Nb2Cu3 in I4/mmm | PBEsol+DMFT | largest screened d-shell local moment in the paramagnetic phase 0.197 μB | largest instantaneous d-shell magnetic moment 1.785 μB | quasi-particle mass in units of the bare band mass 1.145
Ti10PdPt in C2/m | DFT-PBEsol | enthalpy of formation -0.28 eV per atom
Pt2SnGeSe2 in P2_1, -3% biaxial strain in the (001) plane | HLE17 (remark: doubtful: the gap is so narrow that the bands may be crossed or inverted) | calculated band gap Eg 0.04 eV
Ag2HfSO6 in Fm-3m, at 10 GPa | DFT-PBEsol | electron band mass 0.33 m₀